Relaxed structures from a DFT study of CH3O adsorbed on Ru(0001) precovered with 9.8 CO per nm²

They can include metastable forms and reference structures, such as a clean host or a free molecule. Learned potentials proposed many of the starting structures, and made any amorphous part.

A slab (C11H3O11Ru64), relaxed in rev-vdW-DF2 with the first 32 atoms held:
89
Lattice="10.8425 0 0 -5.4212 9.3898 0 0 0 22.5" pbc="T T F"
Ru 0 1.565 6
Ru 2.711 1.565 6
Ru 5.421 1.565 6
Ru 8.132 1.565 6
Ru -1.355 3.912 6
Ru 1.355 3.912 6
Ru 4.066 3.912 6
Ru 6.777 3.912 6
Ru -2.711 6.26 6
Ru 0 6.26 6
Ru 2.711 6.26 6
Ru 5.421 6.26 6
Ru -4.066 8.607 6
Ru -1.355 8.607 6
Ru 1.355 8.607 6
Ru 4.066 8.607 6
Ru 1.355 0.783 8.138
Ru 4.066 0.783 8.138
Ru 6.777 0.783 8.138
Ru 9.487 0.783 8.138
Ru 0 3.13 8.138
Ru 2.711 3.13 8.138
Ru 5.421 3.13 8.138
Ru 8.132 3.13 8.138
Ru -1.355 5.477 8.138
Ru 1.355 5.477 8.138
Ru 4.066 5.477 8.138
Ru 6.777 5.477 8.138
Ru -2.711 7.825 8.138
Ru 0 7.825 8.138
Ru 2.711 7.825 8.138
Ru 5.421 7.825 8.138
Ru 0.016 1.563 10.243
Ru 1.363 3.9 10.24
Ru 4.071 3.909 10.24
Ru 2.725 6.259 10.24
Ru 4.076 8.593 10.243
Ru 2.708 1.565 10.251
Ru 5.437 1.563 10.258
Ru 8.121 1.571 10.258
Ru -1.353 3.907 10.265
Ru 6.785 3.899 10.258
Ru -2.704 6.257 10.258
Ru -0.004 6.262 10.251
Ru 5.419 6.262 10.25
Ru -4.058 8.602 10.262
Ru -1.35 8.603 10.258
Ru 1.361 8.608 10.265
Ru 1.362 5.472 12.347
Ru 1.353 0.81 12.416
Ru 4.092 0.802 12.379
Ru 6.779 0.825 12.366
Ru 9.47 0.791 12.353
Ru 0.029 3.111 12.412
Ru 2.69 3.117 12.423
Ru 5.462 3.106 12.357
Ru 8.095 3.106 12.366
Ru 6.772 5.445 12.378
Ru -1.357 5.516 12.399
Ru 4.066 5.5 12.425
Ru -2.668 7.799 12.387
Ru -0.035 7.806 12.398
Ru 2.741 7.809 12.412
Ru 5.395 7.812 12.414
C -1.272 3.857 13.801
C 3.993 3.956 13.842
C 1.443 8.559 13.801
C -4.144 8.651 13.836
O -1.36 7.045 13.922
C 1.367 2.311 13.953
C 4.093 7.031 13.953
C 4.133 0.834 14.285
C 9.428 0.811 14.274
C 6.767 5.39 14.285
C 1.379 5.455 14.261
O 4.175 3.846 15.008
O -1.445 3.871 14.98
O -4.061 8.598 15.021
O 1.344 8.702 14.98
O 1.36 2.329 15.132
O 4.079 7.038 15.132
O 4.143 0.849 15.436
O 9.417 0.815 15.422
O 1.394 5.442 15.411
O 6.76 5.371 15.435
C -1.354 7.042 15.378
H -1.342 6.002 15.723
H -2.259 7.551 15.728
H -0.46 7.573 15.721

A slab (C11H3O11Ru64), relaxed in rev-vdW-DF2 with the first 32 atoms held:
89
Lattice="10.8425 0 0 -5.4212 9.3898 0 0 0 22.5" pbc="T T F"
Ru 0 1.565 6
Ru 2.711 1.565 6
Ru 5.421 1.565 6
Ru 8.132 1.565 6
Ru -1.355 3.912 6
Ru 1.355 3.912 6
Ru 4.066 3.912 6
Ru 6.777 3.912 6
Ru -2.711 6.26 6
Ru 0 6.26 6
Ru 2.711 6.26 6
Ru 5.421 6.26 6
Ru -4.066 8.607 6
Ru -1.355 8.607 6
Ru 1.355 8.607 6
Ru 4.066 8.607 6
Ru 1.355 0.783 8.138
Ru 4.066 0.783 8.138
Ru 6.777 0.783 8.138
Ru 9.487 0.783 8.138
Ru 0 3.13 8.138
Ru 2.711 3.13 8.138
Ru 5.421 3.13 8.138
Ru 8.132 3.13 8.138
Ru -1.355 5.477 8.138
Ru 1.355 5.477 8.138
Ru 4.066 5.477 8.138
Ru 6.777 5.477 8.138
Ru -2.711 7.825 8.138
Ru 0 7.825 8.138
Ru 2.711 7.825 8.138
Ru 5.421 7.825 8.138
Ru 0.02 1.56 10.247
Ru 5.425 1.565 10.249
Ru 8.131 1.57 10.247
Ru 4.072 3.916 10.239
Ru 5.41 6.249 10.25
Ru -2.71 6.259 10.245
Ru -1.347 8.591 10.249
Ru 4.054 8.589 10.245
Ru 2.697 1.568 10.259
Ru -1.359 3.907 10.26
Ru 1.358 3.907 10.255
Ru 6.784 3.903 10.253
Ru 0.003 6.25 10.259
Ru 2.728 6.263 10.261
Ru -4.052 8.606 10.262
Ru 1.364 8.594 10.269
Ru 1.358 0.793 12.349
Ru -2.667 7.798 12.321
Ru 4.028 0.762 12.372
Ru 6.78 0.811 12.426
Ru 9.49 0.767 12.361
Ru 0.028 3.103 12.416
Ru 2.683 3.114 12.428
Ru 5.446 3.11 12.432
Ru 8.115 3.118 12.392
Ru -1.365 5.522 12.385
Ru 1.389 5.493 12.389
Ru 4.06 5.504 12.36
Ru 6.76 5.467 12.377
Ru -0.038 7.8 12.394
Ru 2.73 7.804 12.374
Ru 5.408 7.82 12.403
C -1.295 3.846 13.818
C 4.068 3.794 13.845
C 1.362 8.683 13.81
C 1.301 2.478 13.933
O -1.413 7.052 13.905
C 6.565 2.212 13.973
C 3.889 0.733 14.272
C 9.388 0.869 14.273
C 6.786 5.301 14.274
C 1.431 5.533 14.296
C 5.633 7.932 14.285
O -1.363 3.93 15.004
O 4.05 4.032 15.008
O 1.397 8.532 14.992
O 6.637 2.249 15.148
O 1.314 2.289 15.098
O 3.823 0.739 15.422
O 9.322 0.94 15.417
O 6.802 5.197 15.421
O 1.437 5.537 15.447
C -1.45 7.056 15.359
O 5.791 8.007 15.428
H -1.396 6.02 15.712
H -2.39 7.52 15.684
H -0.592 7.63 15.728

A slab (C11H3O11Ru64), relaxed in rev-vdW-DF2 with the first 32 atoms held:
89
Lattice="10.8425 0 0 -5.4212 9.3898 0 0 0 22.5" pbc="T T F"
Ru 0 1.565 6
Ru 2.711 1.565 6
Ru 5.421 1.565 6
Ru 8.132 1.565 6
Ru -1.355 3.912 6
Ru 1.355 3.912 6
Ru 4.066 3.912 6
Ru 6.777 3.912 6
Ru -2.711 6.26 6
Ru 0 6.26 6
Ru 2.711 6.26 6
Ru 5.421 6.26 6
Ru -4.066 8.607 6
Ru -1.355 8.607 6
Ru 1.355 8.607 6
Ru 4.066 8.607 6
Ru 1.355 0.783 8.138
Ru 4.066 0.783 8.138
Ru 6.777 0.783 8.138
Ru 9.487 0.783 8.138
Ru 0 3.13 8.138
Ru 2.711 3.13 8.138
Ru 5.421 3.13 8.138
Ru 8.132 3.13 8.138
Ru -1.355 5.477 8.138
Ru 1.355 5.477 8.138
Ru 4.066 5.477 8.138
Ru 6.777 5.477 8.138
Ru -2.711 7.825 8.138
Ru 0 7.825 8.138
Ru 2.711 7.825 8.138
Ru 5.421 7.825 8.138
Ru -1.36 3.92 10.24
Ru 1.369 3.918 10.24
Ru -2.702 6.246 10.24
Ru 2.713 6.246 10.24
Ru -1.339 8.607 10.24
Ru 1.347 8.608 10.24
Ru 0.006 1.556 10.256
Ru 2.706 1.556 10.258
Ru 5.428 1.552 10.253
Ru 8.146 1.557 10.256
Ru 4.061 3.915 10.257
Ru 6.791 3.913 10.253
Ru 0.005 6.257 10.272
Ru 5.427 6.269 10.258
Ru -4.067 8.608 10.256
Ru 4.077 8.607 10.256
Ru 5.424 3.128 12.269
Ru 1.316 0.758 12.371
Ru 4.103 0.775 12.428
Ru 6.746 0.775 12.428
Ru 9.53 0.758 12.376
Ru 0.003 3.141 12.357
Ru 2.723 3.163 12.427
Ru 8.122 3.16 12.43
Ru 6.802 5.449 12.427
Ru -1.372 5.468 12.393
Ru 1.38 5.463 12.398
Ru 4.044 5.451 12.428
Ru -2.698 7.817 12.36
Ru 0 7.845 12.393
Ru 2.703 7.818 12.357
Ru 5.423 7.871 12.371
C 0.019 6.251 13.829
C 7.99 1.649 13.866
C 2.888 1.653 13.869
C 5.43 6.063 13.869
O -5.418 9.389 13.917
C 5.424 0.241 13.982
C 2.891 4.595 13.976
C 7.924 4.565 13.982
C 0.003 3.158 14.267
C -2.679 7.803 14.27
C 2.688 7.811 14.267
O 2.748 1.585 15.045
O 8.111 1.576 15.045
O 5.424 6.218 15.045
O -0.001 6.261 15.014
O 2.812 4.638 15.149
O 5.428 0.136 15.153
O 8.015 4.62 15.153
O 0.003 3.177 15.417
O -2.662 7.791 15.419
O 2.671 7.804 15.417
C -5.415 9.388 15.372
H 0.911 0.511 15.718
H 9.954 0.523 15.723
H 5.422 8.348 15.719

A slab (C11H3O11Ru64), relaxed in rev-vdW-DF2 with the first 32 atoms held:
89
Lattice="10.8425 0 0 -5.4212 9.3898 0 0 0 22.5" pbc="T T F"
Ru 0 1.565 6
Ru 2.711 1.565 6
Ru 5.421 1.565 6
Ru 8.132 1.565 6
Ru -1.355 3.912 6
Ru 1.355 3.912 6
Ru 4.066 3.912 6
Ru 6.777 3.912 6
Ru -2.711 6.26 6
Ru 0 6.26 6
Ru 2.711 6.26 6
Ru 5.421 6.26 6
Ru -4.066 8.607 6
Ru -1.355 8.607 6
Ru 1.355 8.607 6
Ru 4.066 8.607 6
Ru 1.355 0.783 8.138
Ru 4.066 0.783 8.138
Ru 6.777 0.783 8.138
Ru 9.487 0.783 8.138
Ru 0 3.13 8.138
Ru 2.711 3.13 8.138
Ru 5.421 3.13 8.138
Ru 8.132 3.13 8.138
Ru -1.355 5.477 8.138
Ru 1.355 5.477 8.138
Ru 4.066 5.477 8.138
Ru 6.777 5.477 8.138
Ru -2.711 7.825 8.138
Ru 0 7.825 8.138
Ru 2.711 7.825 8.138
Ru 5.421 7.825 8.138
Ru 0.015 1.571 10.244
Ru 2.706 1.571 10.24
Ru 5.435 1.57 10.241
Ru 8.127 1.573 10.243
Ru 4.073 3.911 10.24
Ru -1.349 3.911 10.263
Ru 1.36 3.902 10.252
Ru 6.783 3.901 10.251
Ru -2.706 6.254 10.257
Ru 0.005 6.257 10.256
Ru 2.723 6.26 10.257
Ru 5.421 6.263 10.261
Ru -4.062 8.601 10.265
Ru -1.349 8.594 10.25
Ru 1.362 8.602 10.266
Ru 4.073 8.586 10.252
Ru 4.069 0.786 12.346
Ru 1.358 0.806 12.412
Ru 6.782 0.805 12.412
Ru 9.49 0.756 12.351
Ru 0.034 3.106 12.42
Ru 2.691 3.114 12.424
Ru 5.453 3.11 12.428
Ru 8.109 3.111 12.414
Ru -1.354 5.519 12.38
Ru 1.388 5.486 12.381
Ru 4.068 5.52 12.353
Ru 6.751 5.483 12.382
Ru -2.672 7.797 12.4
Ru -0.032 7.801 12.397
Ru 2.749 7.803 12.365
Ru 5.382 7.802 12.366
C -1.339 3.789 13.838
C 4.08 3.793 13.842
C -4.06 8.681 13.797
C 1.38 8.679 13.8
O -1.353 7.03 13.92
C 1.321 2.387 13.957
C 6.773 2.376 13.956
C 9.49 0.7 14.271
C 4.064 0.797 14.259
C 1.44 5.501 14.287
C 6.704 5.497 14.288
O -1.354 3.909 15.021
O 4.069 4.03 15.004
O -4.147 8.534 14.977
O 1.434 8.541 14.983
O 6.785 2.345 15.134
O 1.348 2.351 15.135
O 9.49 0.685 15.419
O 4.06 0.812 15.409
O 1.46 5.499 15.438
O 6.685 5.493 15.439
C -1.353 7.033 15.376
H -1.347 5.993 15.721
H -2.257 7.548 15.721
H -0.454 7.557 15.721
